[transition-state theory on r2SCAN+rVV10] amorphous GeSe, reaction Ge-Se + H2 → Ge-H + H-Se of one molecule with one Ge-Se bond, at one 2.4 Å bond picked as typical, with the attacked Ge bonded to 2 Se and 2 Ge, and the leaving Se to 2 Ge at an angle of 96° to the bond (remark: not checked against measurements; a learned potential made the glass; no tunnelling or back reaction): log10 of the prefactor in s⁻¹ (including the zero-point term, 25 °C) = 13.0, log10 of the rate constant in s⁻¹ (once the molecule is beside the bond, 400 °C) = -3.1, log10 of the rate per bond in s⁻¹ (in equilibrium with the gas at 1 bar, 400 °C) = -8.7, log10 of the prefactor in s⁻¹ (including the zero-point term, 400 °C) = 12.2, log10 of the rate constant in s⁻¹ (once the molecule is beside the bond, 900 °C) = 3.1, log10 of the rate per bond in s⁻¹ (in equilibrium with the gas at 1 bar, 900 °C) = -2.0
[PBE0-D3(BJ)//ωB97X-D3(BJ)] ligand redistribution Nb(CH₃)₃Cl₂(g) + Zn(C₂H₅)₂(g) → Nb(C₂H₅)(CH₃)₃Cl(g) + Zn(C₂H₅)Cl(g) (remark: not checked against measurements; DFT didn't confirm the whole path; a lower saddle may exist; part of the path wasn't followed, so the barrier may be higher): transition-state enthalpy at 298 K (relative to the separated reactants, singlet path) = 17.9 kJ/mol